Computed values

| Formula | Symmetry | Case | Method | Result |
|---|---|---|---|---|
| MnNbO3 | Im-3, No. 204 | - | r2SCAN meta-GGA | total magnetic moment per atom 0.80 μ_B/atom |
| Ba2InI3F2 | I4/mmm | - | r2SCAN meta-GGA | theoretical energy gap 1.72 eV |
| Pt4Se3Br2 | C2/c, No. 15 | - | HSE06 hybrid DFT | theoretical minimum direct band gap 1.58 eV |
| TlGaF4 | P4/mbm | - | HSEsol | total magnetic moment per atom 0.00 μ_B/atom |
| LiNiF3 | R3c, No. 161 | element: Ni | PBEsol+U+V | average linear-response Hubbard U 7.39 eV; linear-response inter-site V averaged over the ligands 1.03 eV; PBEsol+U+V d-orbital weight at the VBM 25 % |
| Mn4As2Se | Cmcm, No. 63 | - | r2SCAN meta-GGA | ΔHf -0.56 eV per atom |
| Li2CrV3O8 | C2/m | - | r2SCAN+U | total magnetic moment per atom 0.07 μ_B/atom |
| LiLaCdAs2 | P-3m1 | - | HSE06 hybrid DFT | theoretical energy gap 0.43 eV |